DFT (r2SCAN) run on VW (P4/nmm) finished: resistivity at 300 K of a square wire 8 nm wide in r2SCAN = 18.2 μΩ cm
DFT (r2SCAN) run on CsRhSb (P4/nmm) finished: resistivity at 300 K of a square wire 8 nm wide in r2SCAN = 48.6 μΩ cm
DFT (r2SCAN) run on LaPdGe3 (I4mm) finished: resistivity at 300 K of a square wire 8 nm wide in r2SCAN = 26.9 μΩ cm
DFT (r2SCAN) run on B1 scandium monoselenide finished: resistivity at 300 K of a square wire 8 nm wide in r2SCAN = 73.4 μΩ cm